| compound | case | functional | remark | bond strength (BDE, 0 K) [eV] |
|---|---|---|---|---|
| ZrHF2 → ZrF2 + H (gas phase) | - | CCSD(T)//ωB97X-D3(BJ) | not checked against measurements; a ground state's spin is unsure | 3.25 |
| dissociation of gaseous SiH2=NH into SiHNH and H | parent molecule: silanimine | CCSD(T)//ωB97X-D3(BJ) | not checked against measurements | 3.42 |
| AlCl(NiPr2) → Al(NiPr2) + Cl (gas phase) | - | B2GP-PLYP-D3(BJ)//ωB97X-D3(BJ) | not checked against measurements | 3.33 |
| gas-phase dissociation ZnH(vinyl) → ZnH + C2H3 | - | B2GP-PLYP-D3(BJ)//ωB97X-D3(BJ) | not checked against measurements | 3.45 |
| gas-phase dissociation Cu(OiPr) → Cu + OiPr | - | ωB97M-V//ωB97X-D3(BJ) | not checked against measurements | 2.63 |
| gas-phase dissociation MoO2(OiPr) → MoO2 + OiPr | - | B2GP-PLYP-D3(BJ)//ωB97X-D3(BJ) | not checked against measurements | 4.71 |
| InH3 → InH2 + H (gas phase) | - | B2GP-PLYP-D3(BJ)//ωB97X-D3(BJ) | not checked against measurements | 2.95 |
| CF3OCH3 → CH3OCF2 + F (gas phase) | parent molecule: methyl trifluoromethyl ether | r²SCAN-D4//ωB97X-D3(BJ) | not checked against measurements | 5.31 |
| reaction IrO(OH)(g) → IrO(g) + OH(g) | - | r²SCAN-D4//ωB97X-D3(BJ) | not checked against measurements; a ground state's spin is unsure | 4.65 |
| LaCl3 → LaCl2 + Cl (gas phase) | - | r²SCAN-D4//ωB97X-D3(BJ) | not checked against measurements | 5.26 |
| gas-phase dissociation Ru(allyl)Cl(CO) → RuCl(CO) + allyl | - | ωB97M-V//ωB97X-D3(BJ) | not checked against measurements; a ground state's spin is unsure | 3.16 |
| MoF5(SH) → MoF4(SH) + F (gas phase) | - | PBE0-D3(BJ)//ωB97X-D3(BJ) | not checked against measurements | 2.93 |
| gas-phase dissociation BMe(NH2) → BMe + NH2 | - | CCSD(T)//ωB97X-D3(BJ) | not checked against measurements | 4.44 |
| the gas-phase dissociation MoCl5(NCO) → MoCl5 + NCO | - | r²SCAN-D4//ωB97X-D3(BJ) | not checked against measurements | 1.96 |
| SeCl3 → SeCl2 + Cl (gas phase) | - | ωB97M-V//ωB97X-D3(BJ) | not checked against measurements | 1.01 |
| SiH2(CO) → SiH(CO) + H (gas phase) | - | CCSD(T)//ωB97X-D3(BJ) | not checked against measurements | 3.01 |